amorphous HfO2 surface with an OH density of 6.7 nm⁻², tetrakis(tert-butoxo)hafnium adsorbed on a full inhibitor layer of ethanol (bound by EtOH + OH* → C2H5O* + H2O; 5.9 per nm²), less one molecule per cell,, surface cell area 1.19 nm²
functional: r²SCAN+rVV10
remark: not checked against measurements; crowded by its periodic images; one patch of a glass that a learned potential made
ΔE_ads for the molecularly adsorbed state (negative = stable): -1.11 eV